Calculated properties

Crystal & Symmetry & Functional & Calculated band-gap energy [eV] \\
\hline
orthorhombic YLaO2I2 & No. 74 & PBE+D3(BJ) & 3.5 \\